compound; system; functional; remark; (+1/-1) charge transition level above the a-La₂O₃ VBM [eV]
missing O atom with N added, near the boundary of amorphous La₂O₃ on amorphous SiO₂; 1.8 Å into the a-La₂O₃ from interface 1; DFT (r2SCAN); "one site in one model; includes a wider rearrangement of the stack; the same calculation in HSE06 missed its lab check"; 1.83